Simulation summary

- monoclinic Sr3Ga2P4 in C2/c, #15: r²SCAN net moment 0.00 μB per atom
- monoclinic Ti8C4N3 in C2/m, #12: r²SCAN root-mean-square Fermi velocity 4.17 10⁵ m/s, plasma frequency along a 3.32 eV, plasma frequency along b 3.48 eV, plasma frequency along c 3.50 eV